DFT results

| Crystal | Space group | Case | Theory | Surface energy [J/m²] |
|---|---|---|---|---|
| tetragonal ordered Ba1.5Sr0.5CaMoO6 | P-4m2, tetragonal | (210) surface | DFT (r2SCAN) | 0.9 |